{"compound": "MoCrAl", "space_group": "#107", "method": "r2SCAN", "V/N [A^3/atom]": 14.3}